First-principles data

1. CsTbS2 [R-3m]: PBEsol net moment 1.50 μB/atom